formula & space group & case & theory & remark & result \\
\hline
beta-V2O5 & P21/m & Mn on V's site & r2SCAN+rVV10, against HSE06's band edges & - & depth of the donor charge transition level from the CBM 1.70 eV; deepest defect energy level (above the VBM or below the CBM, whichever is closer) 1.19 eV; defect-related photoluminescence (PL) peak energy 1.20 eV; classical capture barrier 0.72 eV \\
Lu3Ga5O12 & Ia-3d & interstitial Ga & a hydrogen-like model (on r2SCAN's band mass) & a hydrogen-like estimate & depth of the donor charge transition level from the CBM 0.03 eV \\
InS & I4/mmm, No. 139 & Mg in an interstitial position & a hydrogen-like model (on r2SCAN's band mass) & a hydrogen-like estimate & depth of the donor charge transition level from the CBM 0.00 eV; deepest defect energy level (above the VBM or below the CBM, whichever is closer) 0.00 eV \\
orthorhombic Y$_{2}$W$_{3}$O$_{12}$ & - & Co in an interstitial position & r2SCAN, against HSE06's band edges & - & depth of the donor charge transition level from the CBM 1.98 eV; acceptor ionization energy ΔE$_{A}$ from the valence band edge 5.60 eV; deepest defect energy level (above the VBM or below the CBM, whichever is closer) 2.48 eV \\
Ca6Ge2O & P21/c & interstitial F & a hydrogen-like model (on r2SCAN's band mass) & a hydrogen-like estimate & depth of the donor charge transition level from the CBM 0.01 eV; deepest defect energy level (above the VBM or below the CBM, whichever is closer) 0.01 eV \\
Mg$_{2}$SnGeN$_{4}$ & Pmn2$_{1}$, No. 31 & K in an interstitial position & a hydrogen-like model (on r2SCAN's band mass) & a hydrogen-like estimate & depth of the donor charge transition level from the CBM 0.03 eV; deepest defect energy level (above the VBM or below the CBM, whichever is closer) 0.03 eV \\
MgZn4O5 & P3m1 & N on O's site & r2SCAN, against HSE06's band edges & - & depth of the donor charge transition level from the CBM 1.91 eV; deepest defect energy level (above the VBM or below the CBM, whichever is closer) 1.11 eV; E$_{A}$ − E$_{V}$ of the dopant 1.62 eV \\
CdI2-type SiS$_{2}$ & - & Sb at the Si position & r2SCAN+rVV10, against HSE06's band edges & - & depth of the donor charge transition level from the CBM 0.90 eV; deepest defect energy level (above the VBM or below the CBM, whichever is closer) 0.90 eV \\